Calculated properties

We ran DFT (r2SCAN) on the (11-20) surface of KO3Cl phase II [R3m] (14.3 Å film) and found that its ionization potential is 6.64 eV.

When a (11-20) slab of ordered Mg0.5Zn0.5O [R3m, No. 160] (9.7 Å film) is calculated with HSE06@PBE, the ionization potential is 7.03 eV.

When the (100) surface of CdZn2S2Se [Imm2] (7.9 Å film) is calculated with AM05, the ionization potential is 5.86 eV.

We ran DFT (LDA) on a (11-20) slab of R8 germanium (7.5 Å film, hydrogen-capped) and found that its ionization potential is 4.35 eV.

We ran HSEsol on a (110) slab of ordered Sc0.5Al0.5N [P4/mmm, No. 123] (8.7 Å film) and found that its ionization potential is 4.38 eV.

We ran r2SCAN+rVV10 on a (010) slab of monoclinic zirconia (5.2 Å film) and found that its ionization potential is 3.99 eV.

When a (010) slab of CdHgZnS3 [Cm, No. 8] (8.1 Å film) is calculated with HSE06@PBE, the ionization potential is 6.61 eV.

When a (100) thin film of silica (about 8 Å thick) is calculated with DFT (PBE), the ionization potential is 8.64 eV.